RPBE gives O at the asymmetric 61.9° grain boundary (1 -5 5)/(-7 -1 1) (Σ17) in fluorite CoSi2 (lowest-energy configuration found, 3.96 solute atoms/nm²) (remark: not checked against measurements; the solute changed the boundary's structure; a lower structure may exist) a segregation energy from its most stable site in bulk CoSi2 (negative if bound) (mean per solute atom) of -1.68 eV.